DFT results

At the r2SCAN with a full core hole level, an O atom (neighbours Ga at 1.84 Å (which has 4 O), In at 2.11 Å (6 O), In at 2.14 Å (5 O); 2.73 Å from the defect) at an O vacancy (charge 0; the missing O was bonded to 1 In and 2 Ga; nearest metals In at 1.7 Å, Ga at 1.8 Å, Ga at 2.6 Å, Ga at 3.1 Å and In at 3.8 Å) in amorphous In-Ga-Zn oxide (In:Ga:Zn = 3:2:1) (1 eV broadening, energy scale calibrated to ZnO's measured peak) (remark: not checked against measurements; a learned potential made the glass) shows a cross section at the 1st of 4 maxima in the O K-edge NEXAFS spectrum of 1.12 Mb, an O K-edge absorption cross section at the 2nd of 4 peaks of 0.83 Mb, an O K-edge XANES intensity at the top of peak 3 of 4 (as a cross section) of 0.53 Mb and an absolute height of the 4th of 4 oxygen K-edge XAS peaks of 0.50 Mb. According to r2SCAN with half a core hole, an O atom (neighbours Ga at 1.83 Å (which has 4 O), Ga at 1.88 Å (5 O), Ga at 2.03 Å (5 O)) in Ga2O3 (amorphous) (defect-free, quenched sample 5, 1 eV broadening, energy scale calibrated to ZnO's measured peak) (remark: not checked against measurements; a learned potential made the glass) has a cross section at the 1st of 2 maxima in the O K-edge NEXAFS spectrum of 1.02 Mb and an O K-edge absorption cross section at the 2nd of 2 peaks of 1.12 Mb.